{"compound": "MoPd₇", "space_group": "I4/mmm", "system": "ε_biax = -1.5% in the (100) plane", "method": "DFT-PBEsol", "DOS within ~0.2 eV of EF [states/eV per atom]": 0.910, "ΔE vs. the undeformed cell [meV atom⁻¹]": 5.759, "⟨σ∥⟩ (tension positive) [GPa]": -4.321}
{"compound": "YPd", "space_group": "Cmcm", "system": "on the lattice of YCu", "method": "DFT-PBEsol", "DOS within ~0.2 eV of EF [states/eV per atom]": 0.654, "average band velocity magnitude at EF [10⁵ m/s]": 4.876, "VRH shear modulus G [GPa]": 32.75, "aggregate Young's modulus Y (VRH) [GPa]": 89.37, "ν (Hill average)": 0.364, "longitudinal acoustic velocity (polycrystalline average) [km/s]": 4.430}
{"compound": "Sr2CoGe", "space_group": "R3m", "system": "+1% uniaxial strain along [0001]", "method": "r²SCAN+rVV10", "DOS within ~0.2 eV of EF [states/eV per atom]": 0.990, "ΔE vs. the undeformed cell [meV atom⁻¹]": 0.399, "applied uniaxial stress (σ > 0 for tension) [GPa]": 0.444}
{"compound": "KIn₂TiCl₆", "space_group": "R3", "system": "[11̄00] axis strained by -3%, remaining dimensions unchanged", "method": "DFT-PBEsol", "DOS within ~0.2 eV of EF [states/eV per atom]": 0.682, "spin polarisation of the electronic states near the Fermi level [%]": 100, "largest single-site spin moment (m_max) [μ_B]": 0.869}
{"compound": "Zr₂Ti₃Cr", "space_group": "R3̄m", "method": "DFT (LDA)", "DOS within ~0.2 eV of EF [states/eV per atom]": 1.673, "spin polarisation of the electronic states near the Fermi level [%]": -21.31, "largest single-site spin moment (m_max) [μ_B]": 1.136}
{"compound": "Sr₂Ni₆Sn", "space_group": "C2/m", "method": "DFT-r2SCAN", "DOS within ~0.2 eV of EF [states/eV per atom]": 0.853}
{"compound": "LaIrIn₂", "space_group": "Cmcm", "method": "r²SCAN+rVV10+SOC", "DOS within ~0.2 eV of EF [states/eV per atom]": 0.579}
{"compound": "Zr5Te4", "space_group": "I4/m", "system": "-0.8% biaxial strain in the (001) plane", "method": "DFT-r2SCAN", "DOS within ~0.2 eV of EF [states/eV per atom]": 0.564, "ΔE vs. the undeformed cell [meV atom⁻¹]": 1.346, "⟨σ∥⟩ (tension positive) [GPa]": -1.100}
{"compound": "ordered Ta₀.₅Nb₀.₅N", "space_group": "P3̄m1", "system": "ε_biax = +1.5% in the (112̄0) plane", "method": "DFT-HSE06", "DOS within ~0.2 eV of EF [states/eV per atom]": 0.161}
{"compound": "NdSb2O4Cl", "space_group": "P4/mmm", "method": "DFT-PBEsol", "remark": "doubtful: the average over energy may be far from the value at the Fermi level itself, and can even change the other way", "DOS within ~0.2 eV of EF [states/eV per atom]": 0.777}
{"compound": "antiperovskite Sc₃InN", "system": "at 6 GPa", "method": "DFT-HSE06", "DOS within ~0.2 eV of EF [states/eV per atom]": 0.356}
{"compound": "NiAs-type VS", "system": "at 5 GPa", "method": "DFT-r2SCAN", "DOS within ~0.2 eV of EF [states/eV per atom]": 0.707, "average band velocity magnitude at EF [10⁵ m/s]": 3.775}
{"compound": "Rb3CrTe4", "space_group": "I-43m", "system": "-1% biaxial strain in the (001) plane", "method": "SOGGA", "DOS within ~0.2 eV of EF [states/eV per atom]": 0.508, "spin polarisation of the electronic states near the Fermi level [%]": 99.81, "largest single-site spin moment (m_max) [μ_B]": 1.410, "ΔE vs. the undeformed cell [meV atom⁻¹]": 0.738, "⟨σ∥⟩ (tension positive) [GPa]": -0.302}
{"compound": "CuCN₂", "space_group": "R3̄m", "system": "-4.5% uniaxial deformation along [0001]", "method": "PBEsol+D3(BJ)", "DOS within ~0.2 eV of EF [states/eV per atom]": 0.473, "average band velocity magnitude at EF [10⁵ m/s]": 3.999}
{"compound": "Heusler Ni₂CuSn", "system": "+0.75% uniaxial deformation along [001]", "method": "DFT-r2SCAN", "DOS within ~0.2 eV of EF [states/eV per atom]": 0.519, "average band velocity magnitude at EF [10⁵ m/s]": 6.472, "ΔE vs. the undeformed cell [meV atom⁻¹]": 0.039, "applied uniaxial stress (σ > 0 for tension) [GPa]": 0.081}
{"compound": "Ta₂Nb₃Ti₂", "space_group": "R3̄m", "system": "in the Ta₂W₃Ti₂ lattice", "method": "DFT (LDA)", "DOS within ~0.2 eV of EF [states/eV per atom]": 1.653}
{"compound": "ordered CdSe₀.₈Te₀.₂", "space_group": "I4/mmm", "method": "TPSS", "DOS within ~0.2 eV of EF [states/eV per atom]": 0.210}
{"compound": "V₂Ta₂Mo₃", "space_group": "C2/m", "system": "in the V₂W₂Mo₃ lattice", "method": "DFT-r2SCAN", "DOS within ~0.2 eV of EF [states/eV per atom]": 0.757}
{"compound": "Na₂Li₂RhO₄", "space_group": "C2/m", "method": "DFT-r2SCAN", "DOS within ~0.2 eV of EF [states/eV per atom]": 0.371, "spin polarisation of the electronic states near the Fermi level [%]": -99.98, "largest single-site spin moment (m_max) [μ_B]": 0.562}
{"compound": "AgCuSeO₄", "space_group": "I4̄", "method": "SCAN", "DOS within ~0.2 eV of EF [states/eV per atom]": 0.327}
{"compound": "TiNbGa2As2", "space_group": "P4mm", "system": "on the lattice of TiNbSi2As2", "method": "revTPSS", "DOS within ~0.2 eV of EF [states/eV per atom]": 0.447}
{"compound": "ScZr₈", "space_group": "P6/mmm", "method": "r²SCAN+SOC", "DOS within ~0.2 eV of EF [states/eV per atom]": 0.591}
{"compound": "MgHf₄N₅", "space_group": "I4/m", "system": "+1.5% uniaxial deformation along [001]", "method": "DFT-PBEsol", "DOS within ~0.2 eV of EF [states/eV per atom]": 0.211, "ΔE vs. the undeformed cell [meV atom⁻¹]": 4.122, "applied uniaxial stress (σ > 0 for tension) [GPa]": 7.848}
{"compound": "LaRe₂B₂", "space_group": "I4/mmm", "method": "DFT-PBEsol", "DOS within ~0.2 eV of EF [states/eV per atom]": 0.499}
{"compound": "InTa₃Bi₅", "space_group": "P6/mmm", "system": "in the InTi₃Bi₅ lattice", "method": "DFT-HSE06", "remark": "doubtful", "DOS within ~0.2 eV of EF [states/eV per atom]": 0.423}
{"compound": "Y₃Au", "space_group": "Cmcm", "method": "N12", "DOS within ~0.2 eV of EF [states/eV per atom]": 1.398}
{"compound": "Ba₄Co₂AuZn", "space_group": "P6̄m2", "method": "r²SCAN+rVV10", "DOS within ~0.2 eV of EF [states/eV per atom]": 1.071, "spin polarisation of the electronic states near the Fermi level [%]": -32.24, "largest single-site spin moment (m_max) [μ_B]": 1.770}
{"compound": "SrNiRuGe₂", "space_group": "I4̄m2", "system": "ε_biax = +0.8% in the (100) plane", "method": "DFT-PBEsol", "DOS within ~0.2 eV of EF [states/eV per atom]": 0.382, "ΔE vs. the undeformed cell [meV atom⁻¹]": 0.944, "⟨σ∥⟩ (tension positive) [GPa]": 1.158}
{"compound": "ZrPtSe₃Te", "space_group": "Cm", "method": "rev-vdW-DF2", "DOS within ~0.2 eV of EF [states/eV per atom]": 0.273}
{"compound": "NbRe2S3Se3", "space_group": "P3m1", "method": "r²SCAN+D3(BJ)", "DOS within ~0.2 eV of EF [states/eV per atom]": 0.779}
{"compound": "Ba₂IrO₄", "space_group": "I4/mmm", "system": "+1.6% biaxial strain in (100), no Poisson relaxation", "method": "r²SCAN+SOC", "DOS within ~0.2 eV of EF [states/eV per atom]": 0.442}
{"compound": "Ti4NiAg", "space_group": "P4/mmm", "system": "+1% biaxial strain in the (110) plane", "method": "DFT-HSE06", "DOS within ~0.2 eV of EF [states/eV per atom]": 0.519, "ΔE vs. the undeformed cell [meV atom⁻¹]": 1.753, "⟨σ∥⟩ (tension positive) [GPa]": 1.602}